Computed values

PET-OMat-S (machine-learned potential) gives a neutral N interstitial defect (N_i) in Al7Cr [Fm-3m, cubic] (supercell of 32 atoms, under aluminum-rich conditions) an energy of formation of -0.73 eV.

r2SCAN predicts that neutral Au on the Cu site (Au_Cu) (site 1 of 7) in Cu14AuRh [Amm2, orthorhombic] (48-atom supercell, elemental reference states) has an energy of formation of -0.01 eV.

vdW-DF3-opt2 gives neutral Nb on the Ru site (Nb_Ru) (site 2 of 2) in Ru3Nb5 [P4/mmm, tetragonal] (supercell of 32 atoms, under ruthenium-rich conditions) (remark: doubtful: it includes the strain energy of another functional's geometry) an energy of formation of -0.35 eV.

PBEsol predicts that a neutral vacant Sn site (Va_Sn) in Sn2Pb2S3Te [P-1, triclinic] (32-atom supercell, elemental reference states) has an energy of formation of 1.15 eV.

r2SCAN gives neutral Al on the Rh site (Al_Rh) (14-fold site) in AlGa2Rh4Y [R-3m, rhombohedral] (32-atom supercell, elemental reference states) an energy of formation of 1.41 eV.

HSE06 gives a neutral Co-on-Ga antisite (13-fold site) in Ir2CoGa4 [R-3m] (28-atom cell, from the pure elements) (remark: doubtful: it includes the strain energy of another functional's geometry) an energy of formation of -2.21 eV.

SevenNet-0 (machine-learned potential) predicts that a neutral vacant Al site (Va_Al) in Al2Pd5U [Fmmm, orthorhombic] (32-atom supercell, elemental reference states) has an energy of formation of 1.46 eV.

HSE06 predicts that neutral Nb on the Al site (Nb_Al) in Al2Nb2Ti3C3 [R-3m, rhombohedral] (40-atom supercell, elemental reference states) (remark: doubtful: it includes the strain energy of another functional's geometry) has an energy of formation of 1.77 eV.

PET-OMat-S (machine-learned potential) gives a neutral vacant Ba site (Va_Ba) in Sn2Al2Ba [I4/mmm, tetragonal] (25-atom supercell, elemental reference states) an energy of formation of 2.30 eV.

LDA gives a neutral vacant Ni site (Va_Ni) in Al3Ni2La [P6/mmm, hexagonal] (54-atom supercell, elemental reference states) (remark: doubtful: it includes the strain energy of another functional's geometry) an energy of formation of 1.29 eV.

r²SCAN+SOC predicts that a neutral vacant Zn site (Va_Zn) in ZnCuY2As2O2 [P-4m2, tetragonal] (32-atom supercell, elemental reference states) (remark: doubtful: it includes the strain energy of another functional's geometry) has an energy of formation of 1.94 eV.

r2SCAN gives a neutral H interstitial defect (H_i) in ZnCd5Te6 [Pm, monoclinic] (24-atom supercell, elemental reference states) an energy of formation of 1.87 eV.

HSE06 gives neutral P on the Pd site (P_Pd) in Pd2SrGeP [I4mm, tetragonal] (25-atom supercell, elemental reference states) (remark: doubtful: it includes the strain energy of another functional's geometry) an energy of formation of 1.93 eV.

PET-MAD-S 1.6 (machine-learned potential) gives neutral Ga on the Al site (Ga_Al) in AlGa3Ca [I4mm, tetragonal] (25-atom supercell, elemental reference states) an energy of formation of -0.28 eV.

HSE06 gives a neutral vacant Hg site (Va_Hg) in HgSrO2 [R-3m, rhombohedral] (28-atom supercell, elemental reference states) (remark: doubtful: it includes the strain energy of another functional's geometry) an energy of formation of 3.26 eV.

optB88-vdW predicts that a neutral native Y interstitial (Y_i) in Pd4YP2 [P4_2/mnm, tetragonal] (28-atom supercell, elemental reference states) (remark: doubtful: it includes the strain energy of another functional's geometry) has an energy of formation of 4.32 eV.

PET-OMat-S (machine-learned potential) gives a neutral vacant Bi site (Va_Bi) in BiNa2Cs [P-3m1, trigonal] (32-atom supercell, elemental reference states) an energy of formation of 1.92 eV.

r2SCAN gives a neutral vacant C site (Va_C) (site 2 of 3) in BeB2C2 [Pmmn, orthorhombic] (40-atom supercell, elemental reference states) an energy of formation of 4.96 eV.

HSE06+D3(BJ) predicts that neutral W on the vanadium site (W_V) (5-fold site) in V2W2S5Te3 [Pm, monoclinic] (24-atom supercell, elemental reference states) (remark: doubtful: it includes the strain energy of another functional's geometry) has an energy of formation of 0.23 eV.

SOGGA predicts that a neutral vacant Ni site (Va_Ni) (site 5 of 5) in SnNi14Mn [P4/mmm, tetragonal] (32-atom supercell, elemental reference states) (remark: doubtful: it includes the strain energy of another functional's geometry) has an energy of formation of 1.66 eV.

r²SCAN+D3(BJ) predicts that neutral Al on the Sb site (Al_Sb) (next to 1 Al and 3 Ga) in Al3Ga5As6Sb2 [Pm, monoclinic] (32-atom supercell, elemental reference states) (remark: doubtful: it includes the strain energy of another functional's geometry) has an energy of formation of 2.03 eV.

HSE06 predicts that a neutral W vacancy (site 3 of 6) in HfTiW14 [Cmmm] (32-atom cell, from the pure elements) (remark: doubtful: it includes the strain energy of another functional's geometry) has an energy of formation of 3.53 eV.

PBEsol predicts that a neutral vacant Pt site (Va_Pt) in Pt3Fe [P6_3/mmc, hexagonal] (supercell of 24 atoms, under platinum-rich conditions) has an energy of formation of 1.47 eV.

r2SCAN predicts that a neutral O interstitial defect (O_i) in Ni8Fe4Y [C2/m, monoclinic] (26-atom supercell, elemental reference states) has an energy of formation of -1.68 eV.